Calculated properties

| compound | symmetry | case | method | result |
|---|---|---|---|---|
| Al7P4Sb3 | R3m | - | GGA-PBEsol | softest optical mode frequency at q = 0 (negative if unstable) 33.93 1/cm |
| barium silicide | P6/mmm, #191 | under biaxial strain of -3% in the (11-20) plane, other dimensions fixed | HSE06 | softest optical mode frequency at q = 0 (negative if unstable) -105.5 1/cm |
| C<sub>2</sub>HfN<sub>2</sub>Zr<sub>3</sub> | Cmmm, #65 | - | GGA-PBEsol | softest optical mode frequency at q = 0 (negative if unstable) 126.0 1/cm; e-ph coupling constant 0.438; mean free path l<sub>e</sub> of conduction electrons at 300 K 9.591 nm |
| Au<sub>2</sub>Cs<sub>2</sub>KP<sub>2</sub>Rb | Pm, #6 | - | HISS+SOC | softest optical mode frequency at q = 0 (negative if unstable) 29.26 1/cm |